Formula  Space group  Case  Theory  Result
ordered MnS0.25Se1.75  R3  neutral Mn-site vacancy (next to 6 Se), supercell size: 24 atoms  GGA-PBE  density of states N(E) averaged over approximately EF ± 0.4 eV 0.646 states/eV per atom; spin polarization near the Fermi level -71.88 %; total spin moment per cell 9.108 μ_B; highest spin moment of any atom 1.502 μ_B
ordered Hf0.5Ti0.5GeSi  F222  -  r2SCAN+SOC  density of states N(E) averaged over approximately EF ± 0.4 eV 0.333 states/eV per atom
La4InSnGe4  P4/m  neutral Sn-on-Ge antisite, supercell size: 30 atoms  PBE+D3(BJ)  density of states N(E) averaged over approximately EF ± 0.4 eV 0.479 states/eV per atom
TaSeTe  R3m  Bi substituting for Se, 14.3% Bi  PBE+D3(BJ)  density of states N(E) averaged over approximately EF ± 0.4 eV 0.555 states/eV per atom